A Ga atom (neighbours O at 1.80, 1.88 and 1.90 Å; H at 1.58 Å; nearest metal Zn at 3.23 Å; 1.58 Å from the defect) at an O vacancy holding one H (charge -1; as H on metal; the missing O was bonded to 2 Ga and 1 Zn; nearest metals Zn at 1.6 Å, Ga at 1.8 Å, Ga at 1.9 Å, Zn at 3.2 Å and In at 3.3 Å) in amorphous InGaZnO<sub>4</sub> was studied in LAK on r²SCAN geometries (remark: such values missed their lab check; a learned potential made the glass; it may ionize in a larger cell; metals trap two of the electrons, and in HSE06 such forms are almost never as stable as charge +1), where its NQCC C_Q for Ga-71 equals 20.4 MHz and its η (EFG) equals 0.84. Within r²SCAN, a Ga atom (bonded to 4 O; 2.33 Å from the defect) at interstitial H (charge -1; as a hydroxyl; nearest metals Ga at 2.3 Å, In at 2.7 Å, In at 2.7 Å, Zn at 3.1 Å and In at 3.2 Å) in amorphous multicomponent oxide with In, Ga and Zn cations in a mole ratio of 3:1:2 (remark: such values missed their lab check; a learned potential made the glass; metals trap two of the electrons, and in HSE06 such forms are almost never as stable as charge +1; includes a lasting rearrangement of the glass) is found to have a NQCC C_Q for Ga-71 of 16.6 MHz and a η (EFG) of 0.55.